SF6 on Mo(110) bearing a (2×1) half layer of O at threefold sites, molecular adsorbate, areal density 0.89 nm⁻² by r2SCAN+rVV10 (remark: at best metastable, as a reacted form is lower in r2SCAN+rVV10) -> shortest nonbonded F···Mo distance between adsorbate F and surface Mo 3.21 angstrom, largest change in sulfur-fluorine bond length on adsorption 0.014 angstrom